Computed values

- LaRuCuB2 (No. 119): HSE12s second-order elastic constant C33 177.5 GPa, second-order elastic constant C44 60.22 GPa, Poisson's ratio (Voigt–Reuss–Hill average) 0.253, v_L (polycrystal) 5.643 km s⁻¹, polycrystalline transverse sound velocity 3.243 km s⁻¹, Debye characteristic temperature from elastic data 439.5 K
- YAg2Si2 (No. 139): DFT-HSE06 second-order elastic constant C33 177.3 GPa, second-order elastic constant C44 71.84 GPa, Poisson's ratio (Voigt–Reuss–Hill average) 0.264, v_L (polycrystal) 5.247 km s⁻¹, polycrystalline transverse sound velocity 2.973 km s⁻¹, Debye characteristic temperature from elastic data 372.6 K
- TaTiSiC3 (No. 156): DFT-PBEsol second-order elastic constant C33 361.8 GPa, second-order elastic constant C44 29.23 GPa, Poisson's ratio (Voigt–Reuss–Hill average) 0.356, v_L (polycrystal) 6.538 km s⁻¹, polycrystalline transverse sound velocity 3.093 km s⁻¹, Debye characteristic temperature from elastic data 447.5 K
- TlSbF6 (No. 148): DFT-PBEsol second-order elastic constant C33 28.38 GPa, second-order elastic constant C44 5.07 GPa, Poisson's ratio (Voigt–Reuss–Hill average) 0.295, v_L (polycrystal) 2.062 km s⁻¹, polycrystalline transverse sound velocity 1.112 km s⁻¹, Debye characteristic temperature from elastic data 144.8 K
- AuCuGa2O4 (P-6m2): DFT-PBEsol second-order elastic constant C33 477.3 GPa, second-order elastic constant C44 29.14 GPa, Poisson's ratio (Voigt–Reuss–Hill average) 0.344, v_L (polycrystal) 5.474 km s⁻¹, polycrystalline transverse sound velocity 2.672 km s⁻¹, Debye characteristic temperature from elastic data 396.4 K
- CsSr2O6I (No. 148): DFT-PBEsol second-order elastic constant C33 91.38 GPa, second-order elastic constant C44 23.25 GPa, Poisson's ratio (Voigt–Reuss–Hill average) 0.296, v_L (polycrystal) 4.221 km s⁻¹, polycrystalline transverse sound velocity 2.273 km s⁻¹, Debye characteristic temperature from elastic data 290.3 K
- ZrSn2O6 (P-31m): DFT-PBEsol second-order elastic constant C33 224.1 GPa, second-order elastic constant C44 126.9 GPa, Poisson's ratio (Voigt–Reuss–Hill average) 0.289, v_L (polycrystal) 7.054 km s⁻¹, polycrystalline transverse sound velocity 3.845 km s⁻¹, Debye characteristic temperature from elastic data 554.6 K
- Ag2ZrP2 (No. 164): DFT-PBEsol second-order elastic constant C33 161.7 GPa, second-order elastic constant C44 61.92 GPa, Poisson's ratio (Voigt–Reuss–Hill average) 0.312, v_L (polycrystal) 5.249 km s⁻¹, polycrystalline transverse sound velocity 2.743 km s⁻¹, Debye characteristic temperature from elastic data 350.2 K
- Ta2CoAl3 (No. 166): DFT-PBEsol second-order elastic constant C33 352.6 GPa, second-order elastic constant C44 122.8 GPa, direction-averaged Drude plasma frequency 3.565 eV, ω_p (basal plane) 3.510 eV, Drude plasma frequency for light polarized along c 3.674 eV, orientationally averaged ρλ figure of merit 12.79 10⁻¹⁶ Ω m²
- TaMoSi2P2 (P4mm): DFT-PBEsol second-order elastic constant C33 414.0 GPa, second-order elastic constant C44 111.8 GPa, direction-averaged Drude plasma frequency 3.459 eV, ω_p (basal plane) 3.543 eV, Drude plasma frequency for light polarized along c 3.286 eV, orientationally averaged ρλ figure of merit 18.04 10⁻¹⁶ Ω m²
- MgScCu2 (P63/mmc): DFT-r2SCAN second-order elastic constant C33 154.3 GPa, second-order elastic constant C44 30.86 GPa, Poisson's ratio (Voigt–Reuss–Hill average) 0.325, v_L (polycrystal) 5.188 km s⁻¹, polycrystalline transverse sound velocity 2.643 km s⁻¹, Debye characteristic temperature from elastic data 345.7 K
- BaScAu2Ga2 (No. 164): DFT-PBEsol second-order elastic constant C33 106.5 GPa, second-order elastic constant C44 18.52 GPa, Poisson's ratio (Voigt–Reuss–Hill average) 0.310, v_L (polycrystal) 3.592 km s⁻¹, polycrystalline transverse sound velocity 1.884 km s⁻¹, Debye characteristic temperature from elastic data 222.4 K